Simulation summary

[HSE06] SrCu4Au3O12 (space group Im-3, #204): magnitude of the largest Cu magnetic moment within atomic spheres = 1.03 μ_B
[HSE06] K3LiV2F9 (space group C2/m, #12): magnitude of the largest V magnetic moment within atomic spheres = 1.87 μ_B